Computed values

clean (111) surface of copper, surface Cu atom (bonded to 9 Cu, and to Si of the adsorbate; level with the adsorbate-free surface's top heavy atom; one of 2 alike) beside the adsorbed product of the step SiH2Cl* → SiH2* + Cl* (earlier: SiH2Cl2 dissociates at its bond to Cl), coverage 1.14 per nm²
functional: r²SCAN+rVV10
remark: the product may have lower forms
shortest Cu–Cu bond length: 2.46 Å
maximum bond distance r_max(Cu–Cu): 2.60 Å
substrate–adsorbate bond distance d(Cu–Si): 2.29 Å